DFT results

Compound & Symmetry & System & Functional & Remark & Result \\
\hline
Hf2Ir2CoNiAlGa & I212121 & - & GGA-PBEsol & - & V/N 15 Å3/atom \\
ZrNb2VN4(100) & Imm2 & 5.9 Å thick film & r2SCAN+SOC & - & vacuum work function 3.7 eV \\
Ta2GaC MAX phase & P63/mmc & Na substituting for Ta, 1 in 16 & optB88-vdW & - & density of states within about 0.4 eV of the Fermi energy 0.340 states/eV per atom \\
ScInN2(010) & Pmc21 & 6.1 Å thick film & HISS & - & calculated minimum vertical band gap 3.253 eV \\
Mg4PdBi(001) & C2/c & 7.9 Å thick film & GGA-PBEsol & - & vacuum work function 3.9 eV \\
PbTe2 & I4/mcm & (100) surface, 3.4 Å film & MS1 & - & vacuum work function 4.8 eV \\
Co7Cu & Fm-3m & Au substituting for Cu, 1 in 4 & r²SCAN & - & substitution energy 0.6 eV \\
Hf3ZrTiN5 & R3m & arsenic at the nitrogen position (site 2 of 5), 1 of 20 replaced & vdW-DF3-opt2 & - & density of states within about 0.4 eV of the Fermi energy 0.336 states/eV per atom \\
Hf6Zr2C3N5 & Cm & neutral C vacancy (site 3 of 3), 48-atom cell & r2SCAN+D3(BJ) & - & density of states within about 0.4 eV of the Fermi energy 0.258 states/eV per atom \\
ErMnO3 (erbium manganite) & Pnma & - & r²SCAN & doubtful: it includes the strain energy of another functional's geometry & formation energy from the elements -3.1 eV per atom \\
TaIrSi & Pnma & silver at the tantalum position, dopant: Ag, 12.5% & GGA-PBEsol & - & density of states within about 0.4 eV of the Fermi energy 0.414 states/eV per atom \\
CsRbNaYCl6 & F-43m & - & DFT-LDA & - & formation energy from the elements -2.3 eV per atom \\
CsB3H3 & Fm-3m & neutral H vacancy, 28-atom cell & MGGAC & - & cell spin magnetic moment 0.998 Bohr magnetons; largest on-site spin moment 0.377 Bohr magnetons \\
Mn2N (dimanganese nitride) & P-31m & carbon at the nitrogen position (site 1 of 2), 1 of 9 replaced & GGA-PBEsol & - & density of states within about 0.4 eV of the Fermi energy 0.929 states/eV per atom; spin polarization P close to the Fermi level 9.35 %; cell spin magnetic moment 31.36 Bohr magnetons; largest on-site spin moment 1.682 Bohr magnetons \\
RaNaAgSiS4 & C2 & - & HSE12s & - & strong-absorption onset (α = 10 μm⁻¹) 4.316 eV; reflectance at 589 nm 15.89 %; optical constant n at 589 nm 2.326; Im(ñ) at 589 nm 0.000; optical constant n at 193 nm 2.693; Im(ñ) at 193 nm 1.474 \\
LaYAuZn & P4mm & - & GGA-PBEsol & - & lowest zone-center optical phonon frequency (negative if imaginary) 66.63 cm-1 \\